Task: estimate the r2SCAN result for BaFCl [P-6m2].
Answer: minimum optical phonon frequency ω_min at the Γ point (imaginary modes negative) 97.63 cm⁻¹, average lattice thermal conductivity at room temperature 2.055 W/mK, κph ∥ c at room temperature 1.556 W/mK and mean phonon thermal conductivity κph at room temperature, excluding phonon-isotope scattering 2.061 W/mK